DFT results

In2AlGaO6 (R3), ε_biax = -1% in the (0001) plane / GGA-PBE / volume 10.9 Å³/atom
Ca2Cl3Br (P-6m2) / PBEsol+D3(BJ) / elastic constant C11 26.99 GPa / elastic constant C12 41.44 GPa / elastic constant C13 1.58 GPa / elastic constant C33 125.7 GPa / elastic constant C44 3.08 GPa